Computed values

EAM (force field) predicts that Al4CoNi3 (#229) has an energy of mixing from NiAl and CoAl in the Pm-3m structure of 22.36 meV/atom.

DFT-PBE predicts that CoNiAl2 (P4/mmm) (remark: doubtful: it includes the strain energy of another functional's geometry) has an energy of mixing from NiAl and CoAl in the Pm-3m structure of 14.26 meV/atom.